DFT results

Task: estimate the r2SCAN result for Sr2RhIrIn4 in Amm2.
Answer: width of hyperbolic range 0.00 eV and mean interband ε2 from 800 to 2500 nm 28